## Q³ α-cristobalite SiO2(101) surface (4.9 SiOH nm⁻²), band of the O-C stretch of CH3 bonded to O (the 2nd highest in wavenumber of 3 such; one mode per cell) at the reacting site before the step O-Hf(OMe)3* + H2S → O-Hf(OMe)2(SH)* + MeOH (earlier: Hf(OMe)4 monomer binds at O-H and loses OMe as MeOH), 1.6 nm² cell
DFT (PBEsol) results
remark: not checked against measurements
infrared intensity (per cell, field normal to the surface): 8.7 km/mol

## bare Ru(0001), band of the antisymmetric deformation of CH3 bonded to C (the higher in wavenumber of 2 such; 3 modes per cell) at the reacting site after the step AlMe2(OiPr) → AlMe(OiPr)* + Me*, 1.0 nm² cell
rev-vdW-DF2 results
remark: not checked against measurements; the product may have lower forms
infrared intensity (per cell, field normal to the surface): 3.5 km/mol

## Si(100)-(2×1), with one NH2 and one H on each dimer, and every NH2 on the same side of the row, band of the antisymmetric N-H stretch of NH2 bonded to Si (2 modes per cell) at the reacting site before the step N-H* + Hf(NEtMe)4 → N-Hf(NEtMe)3* + HNEtMe, 1.2 nm² cell
rev-vdW-DF2 results
remark: not checked against measurements
infrared intensity (per cell, field normal to the surface): 1.8 km/mol

## hydroxylated m-HfO2(001) (7.6 μ-OH per nm²), band of the antisymmetric Hf-O stretch of OH bonded to two Hf (mixed with the bend of OH bonded to two Hf; one mode per cell) at the reacting site after the step O-H* + (O)2HfCl2* → (O)3HfCl* + HCl (earlier: HfCl4 binds at O-H and loses Cl as HCl, then the grafted group loses Cl as HCl to another O-H; one surface proton had also moved), 1.1 nm² cell
r2SCAN+rVV10 results
remark: not checked against measurements; the product may have lower forms; less sure, as it couples to atoms that were held
infrared intensity (per cell, field normal to the surface): 6.3 km/mol

## a-Si3N4 surface (4.3 NH2 nm⁻², 4.3 NH nm⁻²), band of the antisymmetric N-H stretch of NH2 bonded to Si (the lower in wavenumber of 2 such; one mode per cell) at the reacting site after the step N-H* + SiMe3(NMe2) → N-SiMe3* + HNMe2, 1.2 nm² cell
DFT (PBEsol) results
remark: not checked against measurements; one small patch, and a learned potential made the glass; the product may have lower forms; rough, from few k-points
infrared intensity (per cell, summed over both in-plane directions): 35 km/mol

## hydroxyl-covered (0001) face of alpha-Al2O3 with 15.3 bridged OH groups/nm², band of the symmetric C-H stretch of CH2 bonded to two C (one mode per cell) at the reacting site after the step O-H* + Ru(EtCp)2 → O-Ru(EtCp)* + EtCpH, 1.4 nm² cell
DFT (PBEsol) results
remark: not checked against measurements; the product may have lower forms; rough, from few k-points
infrared intensity (per cell, summed over both in-plane directions): 47 km/mol

## bare AlN(10-10) surface, band of the Si-N stretch of N bonded to three Al and Si (mixed with the symmetric Al-N stretch of N bonded to three Al and Si; skeletal bend at Al bonded to four N; one mode per cell) at the reacting site after the step SiMe3(NMe2) → SiMe3* + NMe2*, 0.9 nm² cell
rev-vdW-DF2 results
remark: not checked against measurements; the product may have lower forms
infrared intensity (per cell, field normal to the surface): 37 km/mol